First-principles data

At the PBEsol level, Al boundary self-diffusion along the Σ5 (310)[001] symmetrical tilt GB in fcc Al (remark: the same calculation in r2SCAN missed its lab check) shows an Evf of Al of 0.61 eV and an E_f(Al_i) of 0.37 eV.